| compound | system | functional | remark | result |
|---|---|---|---|---|
| non-crystalline In–Ga–Zn oxide with [In]:[Ga]:[Zn] = 3:1:1 | O atom (of a hydroxyl; neighbours Zn at 1.96 Å (which has 4 O), Zn at 2.06 Å (4 O), In at 2.22 Å (6 O); H at 0.984 Å; 0.98 Å from the defect) at interstitial H (charge +1; as a hydroxyl; nearest metals Zn at 2.4 Å, Zn at 2.4 Å, In at 2.7 Å, In at 2.9 Å and Ga at 3.0 Å) | DFT (r2SCAN) | such values missed their lab check; a learned potential made the glass | ¹⁷O quadrupolar coupling constant C_Q -4.86 MHz; asymmetry ηQ of the quadrupole coupling tensor 0.38 |
| non-crystalline In-Zn oxide of metal composition In:Zn = 2:1 | O atom (bonded to 3 In and 1 Zn at 2.04 to 2.28 Å) (the higher in coupling of 2 such), pristine structure from quench run 7 | DFT (r2SCAN) | such values missed their lab check; a learned potential made the glass | ¹⁷O quadrupolar coupling constant C_Q 2.62 MHz; asymmetry ηQ of the quadrupole coupling tensor 0.33 |
| non-crystalline In–Ga–Zn oxide with [In]:[Ga]:[Zn] = 2:3:1 | O atom (bonded to 2 In and 2 Ga at 1.84 to 2.30 Å), pristine structure from quench run 8 | HSE06 on r2SCAN geometries | such values missed their lab check; a learned potential made the glass; the sign means little, as η is near 1 | ¹⁷O quadrupolar coupling constant C_Q 3.50 MHz |
| non-crystalline In-Zn oxide of metal composition In:Zn = 1:2 | O atom (bonded to 1 In and 3 Zn; 3.24 Å from the defect) at an O vacancy (charge +2; the missing O was bonded to 1 In and 3 Zn; nearest metals Zn at 1.8 Å, In at 2.5 Å, Zn at 2.5 Å, Zn at 2.6 Å and In at 3.3 Å) | DFT (r2SCAN) | such values missed their lab check; a learned potential made the glass; includes a lasting rearrangement of the glass | ¹⁷O quadrupolar coupling constant C_Q 3.15 MHz; asymmetry ηQ of the quadrupole coupling tensor 0.78 |
| non-crystalline In–Ga–Zn oxide with [In]:[Ga]:[Zn] = 5:1:6 | O atom (bonded to 1 In, 1 Ga and 2 Zn; 3.49 Å from the defect) at an O vacancy (charge 0; the missing O was bonded to 4 Zn; nearest metals Zn at 1.6 Å, Zn at 1.6 Å, Zn at 1.7 Å, Zn at 2.1 Å and Ga at 3.5 Å) | DFT (r2SCAN) | such values missed their lab check; a learned potential made the glass | ¹⁷O quadrupolar coupling constant C_Q 2.08 MHz; asymmetry ηQ of the quadrupole coupling tensor 0.81 |
| non-crystalline In-Zn oxide of metal composition In:Zn = 1:5 | O atom (bonded to 2 In and 2 Zn at 1.93 to 2.29 Å), pristine structure from quench run 4 | HSE06 on r2SCAN geometries | such values missed their lab check; a learned potential made the glass | ¹⁷O quadrupolar coupling constant C_Q 1.75 MHz |
| amorphous In₂O₃ | O atom (bonded to 3 In; 3.79 Å from the defect) at interstitial H (charge -1; as a hydroxyl; nearest metals In at 2.5 Å, In at 2.6 Å, In at 2.8 Å, In at 2.8 Å and In at 3.0 Å) | LAK on r2SCAN geometries | such values missed their lab check; a learned potential made the glass; it may ionize in a larger cell; metals trap two of the electrons, and in HSE06 such forms are almost never as stable as charge +1; includes a lasting rearrangement of the glass | ¹⁷O quadrupolar coupling constant C_Q 2.99 MHz |
| non-crystalline In-Ga oxide of metal composition In:Ga = 2:1 | O atom (bonded to 3 In and 1 Ga; 3.65 Å from the defect) at interstitial H (charge +1; as a hydroxyl; nearest metals In at 2.3 Å, Ga at 2.4 Å, Ga at 2.7 Å, In at 3.0 Å and In at 3.2 Å) | LAK on r2SCAN geometries | such values missed their lab check; a learned potential made the glass | ¹⁷O quadrupolar coupling constant C_Q 2.92 MHz |
| non-crystalline In-Ga oxide of metal composition In:Ga = 1:2 | O atom (bonded to 3 Ga; 3.08 Å from the defect) at interstitial H (charge -1; as H on metal; nearest metals Ga at 1.5 Å, In at 2.7 Å, Ga at 2.8 Å, Ga at 3.5 Å and Ga at 3.6 Å) | HSE06 on r2SCAN geometries | such values missed their lab check; a learned potential made the glass; usually not the lowest form at this charge; includes a lasting rearrangement of the glass | ¹⁷O quadrupolar coupling constant C_Q 5.55 MHz |
| amorphous In-Ga-Zn oxide (In:Ga:Zn = 3:2:1) | O atom (bonded to 2 In and 2 Zn; 3.32 Å from the defect) at interstitial H (charge -1; as H on metal; nearest metals In at 1.8 Å, In at 1.9 Å, Zn at 3.0 Å, In at 3.2 Å and Ga at 3.2 Å) | HSE06 on r2SCAN geometries | such values missed their lab check; a learned potential made the glass; usually not the lowest form at this charge; includes a lasting rearrangement of the glass | ¹⁷O quadrupolar coupling constant C_Q -2.72 MHz |
| non-crystalline In–Ga–Zn oxide with [In]:[Ga]:[Zn] = 1:4:1 | O atom (bonded to 1 In and 2 Ga; 3.41 Å from the defect) at interstitial H (charge -1; as H on metal; nearest metals Zn at 1.8 Å, In at 1.9 Å, Ga at 2.9 Å, Zn at 2.9 Å and In at 3.1 Å) | DFT (r2SCAN) | such values missed their lab check; a learned potential made the glass; usually not the lowest form at this charge | ¹⁷O quadrupolar coupling constant C_Q 5.82 MHz; asymmetry ηQ of the quadrupole coupling tensor 0.39 |
| non-crystalline Ga-Zn oxide of metal composition Ga:Zn = 1:2 | O atom (bonded to 1 Ga and 3 Zn; 3.04 Å from the defect) at interstitial H (charge +1; as a hydroxyl; nearest metals Ga at 2.4 Å, Zn at 2.5 Å, Zn at 2.6 Å, Zn at 2.8 Å and Ga at 2.9 Å) | DFT (r2SCAN) | such values missed their lab check; a learned potential made the glass; includes a lasting rearrangement of the glass; the sign means little, as η is near 1 | ¹⁷O quadrupolar coupling constant C_Q -2.28 MHz; asymmetry ηQ of the quadrupole coupling tensor 0.97 |
| non-crystalline In-Zn oxide of metal composition In:Zn = 1:3 | O atom (bonded to 1 In and 3 Zn; to 1 In and 2 Zn without the defect; 2.74 Å from the defect) at an O vacancy (charge 0; the missing O was bonded to 4 Zn; nearest metals Zn at 1.6 Å, Zn at 1.8 Å, Zn at 1.9 Å, Zn at 2.1 Å and Zn at 3.5 Å) | DFT (r2SCAN) | such values missed their lab check; a learned potential made the glass | ¹⁷O quadrupolar coupling constant C_Q 5.20 MHz; asymmetry ηQ of the quadrupole coupling tensor 0.69 |
| amorphous In-Ga-Zn oxide (In:Ga:Zn = 10:1:1) | O atom (bonded to 4 In at 2.15 to 2.56 Å), defect-free, quenched sample 7 | HSE06 on r2SCAN geometries | such values missed their lab check; a learned potential made the glass | ¹⁷O quadrupolar coupling constant C_Q 5.36 MHz |
| non-crystalline Ga-Zn oxide of metal composition Ga:Zn = 1:1 | O atom (bonded to 2 Ga and 1 Zn; 3.68 Å from the defect) at interstitial H (charge -1; as a hydroxyl; nearest metals Zn at 2.3 Å, Zn at 2.4 Å, Ga at 2.6 Å, Zn at 2.9 Å and Ga at 2.9 Å) | DFT (r2SCAN) | such values missed their lab check; a learned potential made the glass; metals trap two of the electrons; includes a lasting rearrangement of the glass | ¹⁷O quadrupolar coupling constant C_Q 5.53 MHz; asymmetry ηQ of the quadrupole coupling tensor 0.48 |
| amorphous In-Ga-Zn oxide (In:Ga:Zn = 1:2:1) | O atom (bonded to 1 In, 2 Ga and 1 Zn; 2.51 Å from the defect) at interstitial H (charge -1; as H on metal; nearest metals Ga at 1.6 Å, In at 2.1 Å, Zn at 2.9 Å, Zn at 3.4 Å and Zn at 3.4 Å) | HSE06 on r2SCAN geometries | such values missed their lab check; a learned potential made the glass; usually not the lowest form at this charge; includes a lasting rearrangement of the glass | ¹⁷O quadrupolar coupling constant C_Q -1.64 MHz |
| non-crystalline In-Ga oxide of metal composition In:Ga = 1:1 | O atom (neighbours Ga at 1.87 Å (which has 4 O), In at 2.00 Å (4 O), In at 2.25 Å (5 O); 2.16 Å from the defect) at an O vacancy (charge +2; the missing O was bonded to 3 In and 1 Ga; nearest metals In at 2.3 Å, Ga at 2.4 Å, In at 2.6 Å, In at 2.8 Å and In at 3.8 Å) | HSE06 on r2SCAN geometries | such values missed their lab check; a learned potential made the glass | ¹⁷O quadrupolar coupling constant C_Q 7.18 MHz; asymmetry ηQ of the quadrupole coupling tensor 0.29 |
| amorphous In-Ga-Zn oxide (In:Ga:Zn = 1:3:2) | O atom (bonded to 1 In, 1 Ga and 2 Zn; 3.40 Å from the defect) at interstitial H (charge +1; as a hydroxyl; nearest metals Ga at 2.4 Å, Zn at 2.6 Å, Ga at 2.7 Å, Ga at 2.9 Å and Zn at 3.0 Å) | DFT (r2SCAN) | such values missed their lab check; a learned potential made the glass | ¹⁷O quadrupolar coupling constant C_Q -2.08 MHz; asymmetry ηQ of the quadrupole coupling tensor 0.68 |
| amorphous In-Ga-Zn oxide (In:Ga:Zn = 1:1:2) | O atom (bonded to 2 In and 2 Zn at 1.97 to 2.16 Å), defect-free, quenched sample 7 | HSE06 on r2SCAN geometries | such values missed their lab check; a learned potential made the glass; the sign means little, as η is near 1 | ¹⁷O quadrupolar coupling constant C_Q -3.26 MHz |
| non-crystalline In-Ga oxide of metal composition In:Ga = 1:5 | O atom (bonded to 1 In and 2 Ga; 3.83 Å from the defect) at an O vacancy holding one H (charge +1; as H on metal; the missing O was bonded to 3 Ga; nearest metals Ga at 1.8 Å, Ga at 2.0 Å, Ga at 2.1 Å, Ga at 3.1 Å and Ga at 3.6 Å) | DFT (r2SCAN) | such values missed their lab check; a learned potential made the glass | ¹⁷O quadrupolar coupling constant C_Q 4.78 MHz; asymmetry ηQ of the quadrupole coupling tensor 0.35 |
| non-crystalline Ga-Zn oxide of metal composition Ga:Zn = 2:1 | O atom (bonded to 2 Ga and 1 Zn; 2.84 Å from the defect) at interstitial H (charge +1; as a hydroxyl; nearest metals Ga at 2.4 Å, Zn at 2.5 Å, Ga at 2.5 Å, Ga at 2.6 Å and Zn at 3.3 Å) | DFT (r2SCAN) | such values missed their lab check; a learned potential made the glass; the sign means little, as η is near 1 | ¹⁷O quadrupolar coupling constant C_Q -4.24 MHz; asymmetry ηQ of the quadrupole coupling tensor 0.91 |
| amorphous Ga-Zn oxide (Ga:Zn = 1:5) | O atom (bonded to 2 Ga and 1 Zn; 2.86 Å from the defect) at an O vacancy (charge +2; the missing O was bonded to 1 Ga and 3 Zn; nearest metals Zn at 2.2 Å, Zn at 2.4 Å, Zn at 2.8 Å, Ga at 2.9 Å and Ga at 3.1 Å) | HSE06 on r2SCAN geometries | such values missed their lab check; a learned potential made the glass; includes a lasting rearrangement of the glass; the sign means little, as η is near 1 | ¹⁷O quadrupolar coupling constant C_Q 5.19 MHz |
| amorphous In-Ga-Zn oxide (In:Ga:Zn = 4:1:1) | O atom (bonded to 4 In at 2.09 to 2.15 Å), defect-free, quenched sample 7 | DFT (r2SCAN) | such values missed their lab check; a learned potential made the glass | ¹⁷O quadrupolar coupling constant C_Q 1.65 MHz; asymmetry ηQ of the quadrupole coupling tensor 0.89 |
| amorphous Ga2O3 | O atom (bonded to 3 Ga; 3.16 Å from the defect) at an O vacancy (charge +2; the missing O was bonded to 2 Ga; nearest metals Ga at 2.5 Å, Ga at 2.9 Å, Ga at 3.2 Å, Ga at 3.4 Å and Ga at 3.6 Å) | DFT (r2SCAN) | such values missed their lab check; a learned potential made the glass; includes a lasting rearrangement of the glass | ¹⁷O quadrupolar coupling constant C_Q 6.97 MHz; asymmetry ηQ of the quadrupole coupling tensor 0.29 |
| amorphous In-Ga oxide (In:Ga = 3:1) | O atom (bonded to 4 In; 2.96 Å from the defect) at an O vacancy (charge +2; the missing O was bonded to 3 In and 1 Ga; nearest metals In at 2.2 Å, Ga at 2.2 Å, In at 2.3 Å, In at 2.5 Å and In at 3.3 Å) | LAK on r2SCAN geometries | such values missed their lab check; a learned potential made the glass; the structure isn't a minimum in HSE06 | ¹⁷O quadrupolar coupling constant C_Q 2.67 MHz |
| non-crystalline In–Ga–Zn oxide with [In]:[Ga]:[Zn] = 1:3:6 | O atom (bonded to 1 In and 3 Zn; to 1 In, 1 Ga and 2 Zn without the defect; 3.96 Å from the defect) at an O vacancy (charge +2; the missing O was bonded to 1 Ga and 2 Zn; nearest metals Zn at 2.3 Å, Zn at 2.4 Å, Zn at 2.9 Å, Ga at 3.0 Å and Ga at 3.1 Å) | LAK on r2SCAN geometries | such values missed their lab check; a learned potential made the glass; includes a lasting rearrangement of the glass | ¹⁷O quadrupolar coupling constant C_Q 1.00 MHz |
| non-crystalline In-Zn oxide of metal composition In:Zn = 5:1 | O atom (bonded to 4 In; 2.84 Å from the defect) at an O vacancy holding two H (charge +2; as one H on metal and a hydroxyl; the missing O was bonded to 2 In and 1 Zn; nearest metals Zn at 1.8 Å, In at 2.2 Å, In at 2.5 Å, In at 3.4 Å and In at 3.4 Å) | LAK on r2SCAN geometries | such values missed their lab check; a learned potential made the glass | ¹⁷O quadrupolar coupling constant C_Q 2.24 MHz |
| amorphous In-Ga-Zn oxide (In:Ga:Zn = 2:1:2) | O atom (bonded to 1 In and 3 Zn; 3.35 Å from the defect) at interstitial H (charge -1; as H on metal; nearest metals Zn at 1.6 Å, In at 1.9 Å, Ga at 3.4 Å, Zn at 3.5 Å and Zn at 3.5 Å) | LAK on r2SCAN geometries | such values missed their lab check; a learned potential made the glass; usually not the lowest form at this charge; the sign means little, as η is near 1 | ¹⁷O quadrupolar coupling constant C_Q -3.06 MHz |
| non-crystalline In-Zn oxide of metal composition In:Zn = 1:1 | O atom (bonded to 3 In and 1 Zn; to 2 In and 1 Zn without the defect; 3.82 Å from the defect) at an O vacancy (charge 0; the missing O was bonded to 1 In and 3 Zn; nearest metals In at 1.9 Å, Zn at 2.0 Å, Zn at 2.3 Å, Zn at 2.4 Å and In at 2.9 Å) | HSE06 on r2SCAN geometries | such values missed their lab check; a learned potential made the glass; it may ionize in a larger cell | ¹⁷O quadrupolar coupling constant C_Q 3.21 MHz |
| non-crystalline Ga-Zn oxide of metal composition Ga:Zn = 5:1 | O atom (bonded to 1 Ga and 2 Zn; 3.33 Å from the defect) at an O vacancy (charge 0; the missing O was bonded to 2 Ga and 1 Zn; nearest metals Ga at 1.2 Å, Ga at 1.6 Å, Zn at 2.5 Å, Ga at 3.1 Å and Ga at 3.3 Å) | DFT (r2SCAN) | such values missed their lab check; a learned potential made the glass | ¹⁷O quadrupolar coupling constant C_Q 5.01 MHz; asymmetry ηQ of the quadrupole coupling tensor 0.46 |
| non-crystalline In–Ga–Zn oxide with [In]:[Ga]:[Zn] = 2:1:1 | O atom (bonded to 1 In, 1 Ga and 2 Zn; 2.40 Å from the defect) at an O vacancy holding one H (charge -1; as H on metal; the missing O was bonded to 1 Ga and 2 Zn; nearest metals Zn at 1.6 Å, Ga at 1.6 Å, Zn at 2.6 Å, Zn at 2.7 Å and Zn at 3.4 Å) | LAK on r2SCAN geometries | such values missed their lab check; a learned potential made the glass; it may ionize in a larger cell; metals trap two of the electrons, and in HSE06 such forms are almost never as stable as charge +1 | ¹⁷O quadrupolar coupling constant C_Q -2.61 MHz |
| amorphous InGaZnO₄ generated with a cooling rate of 3 K/ps | O atom (of a hydroxyl; neighbours Zn at 1.90 Å (which has 4 O), Zn at 1.95 Å (4 O), Zn at 2.03 Å (5 O); H at 1.032 Å; 1.03 Å from the defect) at interstitial H (charge +1; as a hydroxyl; nearest metals Zn at 2.3 Å, Zn at 2.4 Å, Zn at 2.5 Å, Ga at 2.6 Å and In at 2.9 Å) | HSE06 on r2SCAN geometries | such values missed their lab check; a learned potential made the glass; includes a lasting rearrangement of the glass; the sign means little, as η is near 1 | ¹⁷O quadrupolar coupling constant C_Q -3.01 MHz; asymmetry ηQ of the quadrupole coupling tensor 0.90 |